- CaCl$_2$, 2D sheet, uniaxial strain ε$_{yy}$ = +3%, y in-plane and ⊥ shortest lattice vector: SevenNet-l3i5 (machine-learned potential) strain energy 3.007 meV atom⁻¹, in-plane uniaxial stress (+ tensile, − compressive) 0.645 N/m
- In3GaP4 in P-43m, -1% uniaxial strain along [110]: MACE-MPA-0+D3(BJ) (machine-learned potential) strain energy 0.690 meV atom⁻¹, uniaxial stress σ (positive in tension) -0.914 GPa
- Ti3MoS8 in P-6m2, +1.6% uniaxial strain along [11-20]: PBE+D3(BJ) strain energy 1.975 meV atom⁻¹, uniaxial stress σ (positive in tension) 2.298 GPa
- half-Heusler ScAuSn, ε_[001] = +1.5%, uniaxial: r²SCAN strain energy 1.548 meV atom⁻¹, uniaxial stress σ (positive in tension) 1.462 GPa
- ZrGa2-type TiAl$_2$, ε_[010] = -2%, uniaxial: EAM (force field) strain energy 2.319 meV atom⁻¹, uniaxial stress σ (positive in tension) -2.205 GPa
- CoVO$_4$ in Cmmm, (010) plane strained biaxially by -1%: CHGNet 0.3.0 (machine-learned potential) strain energy 1.333 meV atom⁻¹, mean in-plane normal stress in the tension-positive convention -0.907 GPa
- K$_2$Zn$_6$O$_7$ in P4$_2$/mnm, (100) plane strained biaxially by +1.5%: r²SCAN strain energy 0.738 meV atom⁻¹, mean in-plane normal stress in the tension-positive convention 1.942 GPa
- NaOH in R3m, +0.75% shear strain between [0001] and [11-20]: PET-OMat-S (machine-learned potential) strain energy 0.041 meV atom⁻¹, shear stress 0.167 GPa
- Sn2Si6C7Ge in P3m1, -2% biaxial strain in the (0001) plane: PET-MAD-S 1.6 (machine-learned potential) strain energy 11.71 meV atom⁻¹, mean in-plane normal stress in the tension-positive convention -7.125 GPa
- LaTaN$_2$O in Fmmm, ε_[010] = +2%, uniaxial: r²SCAN strain energy 4.857 meV atom⁻¹, uniaxial stress σ (positive in tension) 6.054 GPa
- LaIr$_3$Si$_2$ in P6/mmm, (0001) plane strained biaxially by -2%: r²SCAN strain energy 16.98 meV atom⁻¹, mean in-plane normal stress in the tension-positive convention -8.106 GPa
- SnSi$_5$ in P3m1, (0001) plane strained biaxially by +2.4%: GFN1-xTB (tight binding) strain energy 11.84 meV atom⁻¹, mean in-plane normal stress in the tension-positive convention 3.227 GPa
- InGaPAs in P3m1, (0001) plane strained biaxially by +1.2%: GGA-PBEsol strain energy 2.873 meV atom⁻¹, mean in-plane normal stress in the tension-positive convention 1.612 GPa
- TiGeO4 in P21/c, -4.5% uniaxial strain along [100], other dimensions held: rigid-ion Morse (force field) strain energy 30.14 meV atom⁻¹, uniaxial stress σ (positive in tension) -22.70 GPa
- Ga$_3$AlSb$_4$ in Amm2, ε_[010] = -1%, uniaxial: PET-MAD-S 1.6 (machine-learned potential) strain energy 0.637 meV atom⁻¹, uniaxial stress σ (positive in tension) -0.728 GPa
- Au2Pb in Fd-3m, +3.6% biaxial strain in the (110) plane, other dimensions held: SCAN strain energy 32.00 meV atom⁻¹, mean in-plane normal stress in the tension-positive convention 6.131 GPa
- layered Li$_2$MnO$_3$ in C2/m, (001) plane strained biaxially by +3%: MACE-MPA-0 (machine-learned potential) strain energy 15.76 meV atom⁻¹, mean in-plane normal stress in the tension-positive convention 9.116 GPa
- Ba$_2$SrTi$_3$O$_9$ in Amm2, ε_[100] = -0.75%, uniaxial: rigid-ion Morse (force field) (remark: doubtful) strain energy 0.321 meV atom⁻¹, uniaxial stress σ (positive in tension) -1.106 GPa
- TiSiC2 in P63mc, -3% uniaxial strain along [0001]: PET-OMat-S (machine-learned potential) strain energy 9.990 meV atom⁻¹, uniaxial stress σ (positive in tension) -8.759 GPa
- Fe$_4$Ni in C2/m, (100) plane strained biaxially by +1.5%: PET-OMat-S (machine-learned potential) strain energy 3.271 meV atom⁻¹, mean in-plane normal stress in the tension-positive convention 2.973 GPa
- PtNi$_4$Zn$_5$ in C2/m, +3% [100] uniaxial strain, lateral dimensions fixed: PET-OMat-S (machine-learned potential) strain energy 7.492 meV atom⁻¹, uniaxial stress σ (positive in tension) 6.061 GPa
- MgO, (111) plane strained biaxially by +1.6%: GGA-PBEsol strain energy 5.635 meV atom⁻¹, mean in-plane normal stress in the tension-positive convention 5.847 GPa
- HfTiZr2O8 in P-42m, -1% uniaxial strain along [001]: PET-OMAD-S (machine-learned potential) strain energy 0.992 meV atom⁻¹, uniaxial stress σ (positive in tension) -3.038 GPa
- Mg$_3$Zn$_5$O$_8$ in Pm, shear strain of +1.5% between the [001] and [010] directions: rigid-ion Morse (force field) strain energy 0.307 meV atom⁻¹, shear stress 0.559 GPa
- 1T-SnSe$_2$ in P$\bar{3}$m1, ε_[1$\bar{1}$00] = +3%, uniaxial: PBE+D3 strain energy 6.095 meV atom⁻¹, uniaxial stress σ (positive in tension) 2.468 GPa
- WSSe, 2D sheet, +1.2% equibiaxial in-plane strain: PET-OMAD-S (machine-learned potential) strain energy 4.665 meV atom⁻¹, mean in-plane 2D stress (positive = tensile) 2.045 N/m
- NbSe$_2$, 2D sheet, +2.4% equibiaxial in-plane strain: SevenNet-0 (machine-learned potential) strain energy 12.43 meV atom⁻¹, mean in-plane 2D stress (positive = tensile) 2.320 N/m
- AgCuS in Cmcm, (010) plane strained biaxially by -2.4%: LDA (remark: doubtful: it relaxed to a cell whose proportions differ from the given one's by over 8%) strain energy 5.409 meV atom⁻¹, mean in-plane normal stress in the tension-positive convention -2.287 GPa
- Tl2O, sheet, -1.5% biaxial strain in its plane: GGA-PBE strain energy 2.177 meV atom⁻¹, mean in-plane 2D stress (positive = tensile) -0.644 N/m
- Ru$_2$B$_3$ in P6$_3$/mmc, (10$\bar{1}$0) plane strained biaxially by -1%: PET-MAD-S 1.6 (machine-learned potential) strain energy 4.198 meV atom⁻¹, mean in-plane normal stress in the tension-positive convention -7.173 GPa
- ScNbSi$_2$ in Pmn2$_1$, (010) plane strained biaxially by -1.2%: PET-MAD-S 1.6 (machine-learned potential) strain energy 4.097 meV atom⁻¹, mean in-plane normal stress in the tension-positive convention -3.342 GPa
- WO$_3$ in Pm$\bar{3}$m, (001) plane strained biaxially by -1%: AM05 strain energy 6.583 meV atom⁻¹, mean in-plane normal stress in the tension-positive convention -7.360 GPa